| crystal | system | functional | Si-O distance at the transition state (a bond that the reaction forms) [Å] | O-H distance at the transition state (a bond that the reaction forms) [Å] | O-H distance at the transition state (a bond that the reaction breaks) [Å] | Si-O distance at the transition state (a bond that the reaction breaks) [Å] | lower bound on the transition state's imaginary frequency [cm-1] |
|---|---|---|---|---|---|---|---|
| α-cristobalite SiO2(101) with 4.9 Si-CH3 per nm² | etch step (*O)3Si(CH3) + H2O(g) → (*O)2Si(CH3)(OH) + *OH (H2O breaking the Si-O back bond), 1.63 nm² cell | r2SCAN+rVV10 | 1.85 | 1.04 | 1.47 | 1.85 | 218 |